DFT results

| compound | space group | case | method | remark | isotropic ⁶⁷Zn hyperfine coupling a [MHz] | axial ⁶⁷Zn hyperfine coupling b (A∥ = a + 2b) [MHz] |
|---|---|---|---|---|---|---|
| monoclinic GaInO4Zn | #10 | Pt(Ga) defect, Ga and Zn ordered in rows, charge +2, spin 1/2, about C1 symmetry, nucleus: Zn with 4 O at 1.94 to 2.10 Å, 3.51 Å from the atom with the most spin | DFT-HSE06 | the isotropic part lacks core polarization | -2.52 | 1.61 |
| zincite (OZn) | - | N(O) defect, charge 0, spin 1/2, about Cs symmetry, nucleus: Zn with 3 O at 1.95 to 1.99 Å and 1 N at 1.98 Å, 1.98 Å from the atom with the most spin, mean of 2 alike | DFT-HSE06 | its structure isn't quite that of the measured centre; the isotropic part lacks core polarization | -4.17 | 5.32 |